Crystal & Space group & System & Theory & Remark & E_f [eV/atom] & observed \\
\hline
ZrCl4 & P2/c, No. 13 & - & r²SCAN+D3(BJ) & - & -2.14 & formation enthalpy -980.52 kJ/mol (polycrystal, 298.15 K, chlorination calorimetry) \\
In2Al2As2BiSb & Pmm2 & 1 + 1 superlattice & rSCAN & doubtful: it includes the strain energy of another functional's geometry & -0.27 & - \\
TaAsP & P4/mmm, No. 123 & (1,1) superlattice & PET-OMAD-S (machine-learned potential) & - & -0.45 & - \\
LaPd2Ga2 & P4/nmm, No. 129 & - & PET-MAD-S 1.6 (machine-learned potential) & - & -0.89 & - \\
Ta2SnPbS4 & P-6m2, No. 187 & (2,2) superlattice & PBEsol & - & -0.95 & - \\
TaNbC2 & P-6m2 & - & PBE & - & -0.48 & - \\
ordered W0.5Mo0.5Ru3 & P-6m2, No. 187 & - & PBE & - & -0.06 & - \\
2H-GaSb & - & - & AM05 & doubtful: it includes the strain energy of another functional's geometry & -0.14 & GaSb (F-43m): formation enthalpy -41.8 kJ/mol (298 K) \\
Fe2Rh2N & P4/mmm, No. 123 & - & SevenNet-0 (machine-learned potential) & - & -0.04 & - \\
smithsonite (ZnCO3) & - & - & PBE & doubtful: it includes the strain energy of another functional's geometry & -1.43 & formation enthalpy -812.78 kJ/mol (298.15 K) \\
kesterite Cu2ZnSnSe4 & I-4, No. 82 & - & PBEsol & - & -0.37 & formation enthalpy -391.91 kJ/mol (298 K, calorimetry from elements) \\
Hf2C & P42/mnm, No. 136 & - & MACE-MPA-0 (machine-learned potential) & - & -0.67 & - \\
Li2VSe2 & Fmm2 & - & PBEsol & - & -0.73 & - \\
ordered InP0.5As0.5 & P-4m2, No. 115 & - & WC & doubtful: it includes the strain energy of another functional's geometry & -0.20 & - \\
TaWSe2S2 & P3m1, No. 156 & (4,4) superlattice & rev-vdW-DF2 & - & -0.86 & - \\
ordered Hf0.5Zr0.5WN2 & P-3m1, No. 164 & (1,1) superlattice & PBE & - & -0.77 & - \\
CuNiMnIn & P4/mmm, No. 123 & (2,2) superlattice & LDA & doubtful: it includes the strain energy of another functional's geometry & 0.10 & - \\
Cu2OS & P-4m2, No. 115 & - & PBEsol & - & -0.36 & - \\
Heusler LiAg2Sn & - & - & vdW-DF-C09 & doubtful: it includes the strain energy of another functional's geometry & -0.22 & - \\
ordered Zr0.5Ti0.5Cl4 & P2, No. 3 & (1,1) superlattice & vdW-DF-cx & doubtful: it includes the strain energy of another functional's geometry & -1.84 & - \\
LiInAu2B4C4 & P-3m1, No. 164 & (2,2) superlattice & vdW-DF-cx & doubtful: it includes the strain energy of another functional's geometry & 0.31 & - \\
MgZnO2 & P4/mmm & - & PW91 & - & -2.13 & - \\
ordered Zr0.5Ti0.5Si0.5Ge0.5 & Pm, No. 6 & (1,1) superlattice & PET-OMat-S (machine-learned potential) & - & -0.75 & - \\
Nb6InPt & Pm-3 & 1 + 1 superlattice & PBEsol & - & -0.22 & - \\
ordered W0.5Mo0.5Se2 & P-6m2, No. 187 & - & PBE+D3(BJ) & - & -0.62 & - \\
Ti2Ni2SiGe & R3m & 1 + 1 superlattice & LDA & - & -0.81 & - \\
ordered NiGe0.25Si0.75 & Pm, No. 6 & - & r2SCAN & doubtful: it includes the strain energy of another functional's geometry & -0.42 & - \\
ZrSnS4 & C2/m, No. 12 & - & r²SCAN+D3(BJ) & - & -1.16 & - \\
Al3Ga3As2Sb4 & Pm, No. 6 & (1,1) superlattice & PBE+D3 & - & -0.23 & - \\
Zr2GeSiS2 & P-4m2 & - & PET-OMat-S (machine-learned potential) & - & -1.19 & - \\
Nb3CN2 & P-6m2, No. 187 & - & PET-OMat-S (machine-learned potential) & - & -0.87 & - \\
MoTe2 & - & 2D sheet & MACE-MPA-0 (machine-learned potential) & doubtful: it includes the strain energy of another functional's geometry & -0.31 & - \\